Computed values

Y₂Sc₄AlGaN₈ (Cmmm) was studied in PET-OMAD-S (machine-learned potential) (remark: doubtful: the cell and its end members may not have kept one structure), where its YSc₂AlN₄–YSc₂GaN₄ mixing energy (I4/mmm endmembers as reference) equals -1.839 meV atom⁻¹.